First-principles data

r2SCAN, against HSE06's band edges gives an interstitial hydrogen atom in delafossite CuAlO2 (R-3m, no. 166) a defect donor level below the conduction band edge of 2.20 eV, an acceptor ionization energy of 2.49 eV, a min(E_T − E_V, E_C − E_T) for the deepest defect level of 1.28 eV and an E_f(H_i⁺, E_F = E_VBM) of 0.42 eV.
r2SCAN+rVV10 gives monoclinic NaLiAl3SbTe4 (Pm, no. 6) a shear modulus of 15 GPa and a Young's modulus of elasticity of 38 GPa.
r²SCAN gives a (010)-oriented surface of orthorhombic YPd4AgHg (Cmmm, no. 65) an E_surf of 0.78 J/m².
HSE06 gives orthorhombic MgCd2BeS4 (Pmn21, no. 31) a calculated energy gap of 3.26 eV.
r²SCAN predicts that tetragonal Sc3AsTe (P4/nmm, no. 129) has a heat of formation of -1.18 eV per atom.
r²SCAN gives MnCoNiGa (P42/mmc) a heat of formation of -0.35 eV per atom.
HSE06 predicts that monoclinic NaLa2CoO6 (P21/c, no. 14) has a calculated energy gap of 2.17 eV.
r²SCAN gives a (121)-oriented surface of orthorhombic perovskite CaOsO3 an E_vac − E_F of 4.56 eV.
r2SCAN with independent particles and HSE06's gap, at long wavelengths predicts that In3AlO6 (R-3) (gap: HSE06, wavelength: 589, thickness: 500) has a n(0) (IPA) of 1.92 and an independent-particle birefringence Δn in the long-wavelength limit of 0.015.
G₀W₀@r2SCAN (with r2SCAN's spin-orbit coupling added) gives monoclinic AuInO2F2 (P2/m, no. 10) a calculated spin-orbit-corrected G0W0 minimum direct gap of 3.61 eV and a calculated difference between the direct and fundamental band gaps (G0W0+SOC) of 0.26 eV.
r2SCAN, against HSE06's band edges gives an interstitial fluorine atom in monoclinic AlTiO2(AsO4) (C2, no. 5) a defect donor level below the conduction band edge of 2.59 eV, a min(E_T − E_V, E_C − E_T) for the deepest defect level of 1.96 eV and an acceptor ionization energy of 1.96 eV.
r²SCAN gives a (01-12)-oriented surface of rhombohedral CaPbAlNbO6 (R3, no. 146) an E_surf of 1.05 J/m².
r2SCANh gives triclinic Cd16Ge16N31H (P1, no. 1) a net magnetization of 0.00 μB per atom.
r²SCAN gives orthorhombic KBeN (Cmce, no. 64) a net magnetization of 0.00 μB per atom.
r²SCAN gives the (001) surface of Ba4WO7 (P21) (remark: on (001), with the saddle 0.08 eV below the gas) a dissociative adsorption barrier of gas-phase H2 (r2SCAN) of 0 eV.
r2SCAN+rVV10 predicts that a (110)-oriented surface of cubic PtPbBi (F-43m, no. 216) has an E_vac − E_F of 4.21 eV.
r2SCAN+rVV10 predicts that trigonal Fe2Ga2S5 (P-3m1, no. 164) has an interlayer sliding barrier of 1.45 meV/Å^2.
r²SCAN predicts that triclinic Ba2V2O7 (P-1, no. 2) has a net magnetization of 0.00 μB per atom.
r²SCAN predicts that triclinic Zn7Mo15TcO52(PO4) (P1, no. 1) has a heat of formation of -1.96 eV per atom.
r²SCAN gives hexagonal VNi3 (P63/mmc, no. 194) a shear modulus of 105 GPa and a Young's modulus of elasticity of 275 GPa.
DD-r2SCANH with spin-orbit coupling predicts that BaPa2O6 (C2/m) has a difference between the lowest direct and fundamental band gaps (E_dir − E_g) in DD-r2SCANH of 0.09 eV.
r²SCAN predicts that orthorhombic KBC7 (Pmmm, no. 47) has a volume of 13.1 Å^3/atom.
r²SCAN gives orthorhombic HgSiS3 (Pnma, no. 62) a calculated energy gap of 2.20 eV.
r²SCAN gives a neutral titanium-site vacancy in orthorhombic Ti3O3N2 (Cmcm, no. 63) a change in net spin moment caused by a single vacancy of 0.00 μB.
r2SCAN+rVV10 predicts that monoclinic NiCrTe4 (C2/m, no. 12) has an energy of exfoliation of 28.4 meV/Å^2.
r²SCAN predicts that a (10-11)-oriented surface of hexagonal Zr3Ti2Si3 (P63/mcm, no. 193) has an E_surf of 2.18 J/m².
r2SCAN+rVV10 predicts that tetragonal Ta7InTe2 (P4/mmm, no. 123) has a Wulff-shape surface energy Σγ_hkl A_hkl/ΣA_hkl of 0.63 J/m², a largest {hkl} Wulff area fraction of 72 %, a flatness of the equilibrium crystal shape of 4.82, an elongation of the crystal's equilibrium form of 1 and a formation energy ΔE_f for a 5 nm crystallite of 0.056 eV per atom.
r²SCAN predicts that cubic Hg2Ni2O7 (Fd-3m, no. 227) has a heat of formation of -0.49 eV per atom.
r2SCAN+rVV10 predicts that rhombohedral K3Bi3SnS8 (R-3m, no. 166) has a volume of 27.9 Å^3/atom.
r²SCAN predicts that tetragonal BiCu15MgZn8Ge7S32 (P-4, no. 81) has a calculated energy gap of 0.71 eV.
r²SCAN gives a (01-18)-oriented surface of rhombohedral NiV3O6 (R-3, no. 148) an E_vac − E_F of 4.59 eV.
r²SCAN gives a (0001)-oriented surface of trigonal Hf6Pt8C3 (P-3, no. 147) an E_vac − E_F of 4.72 eV.